Formula & Symmetry & Case & Functional & Computed band gap [eV] \\
\hline
Au-Cd compound Au$_3$Cd & I4/mmm, No. 139 & same cell size and shape as Au$_3$In & r2SCAN & 0.0 \\